At the r²SCAN level, polar orthorhombic (Pca21) HfO2 with Ca on 3.12% of the cation sites and Nb on 6.25% of the cation sites (stress-free, one quasi-random Hf29Nb2CaO64 cell) (remark: not checked against measurements) shows a lattice parameter a of 5.251 angstrom, a b-axis lattice constant of 5.029 angstrom and a cell parameter c of 5.063 angstrom.

At the LDA level, rutile TiO2 with 2 Al for Ti and 1 O vacancy in 16 formula units (lowest arrangement found, stress-free, space group Fmm2, the ideal rutile cell's axes a ≤ b) (remark: not checked against measurements) shows a lattice parameter a of 4.536 angstrom, a b-axis length of 4.536 angstrom, a unit-cell edge length c of 2.912 angstrom, a formula-unit volume of 29.96 Å3 and a maximum deviation of the cell angles from 90° of 1.1 degrees.